{"compound": "stibioclaudetite (SbAsO3)", "method": "HSE06", "calculated Eg [eV]": 4.50}